At the DFT (PBEsol) level, Pd₃CdMgSi [R3m] ([11̄00] axis strained uniaxially by +0.8%) shows a volume per atom of 15.9 Å^3/atom.

At the HSEsol level, CuPtYLa [Amm2] shows a near-Fermi-level density of states (DOS, window half-width ≈ 0.2 eV) of 0.599 states/eV per atom and a mean Fermi speed of 4.685 10⁵ m/s.

According to DFT (PBEsol), NaGaO2 [I-42d] (-3% biaxial strain in the (100) plane, other dimensions held) has a lowest zone-center optical phonon frequency (negative if imaginary) of 161.2 1/cm, a one-third of the trace of the high-frequency dielectric tensor of 3.202 and a polarization-averaged long-wavelength refractive index of 1.789.

According to PET-OMat-S (machine-learned potential), AlNiPSe [R3m] has a formation energy per atom of -0.37 eV/atom.

According to DFT (PBEsol), Mg3PBr3 [Pm] (remark: doubtful) has a hole effective mass (harmonic mean over directions) of 0.602 m0.

At the DFT (r2SCAN) level, Li₂TeO₃ [P321] shows a lowest zone-center optical phonon frequency (negative if imaginary) of -252.3 1/cm, a one-third of the trace of the high-frequency dielectric tensor of 3.387, a polarization-averaged long-wavelength refractive index of 1.841 and a refractive index difference ne − no of -0.129.

At the DFT (PBEsol) level, CdPt₂Ba [R3̄m] shows a c13 of 14.48 GPa, a c33 of 90.83 GPa, a c44 of 10.74 GPa, a VRH Poisson's ratio of 0.308, a vL (polycrystal) of 3.040 km/s and a vt (polycrystal) of 1.600 km/s.

At the PET-OMat-S+D3(BJ) (machine-learned potential) level, Cd3ZnS4 [P-43m] shows a volume per atom of 23.6 Å^3/atom.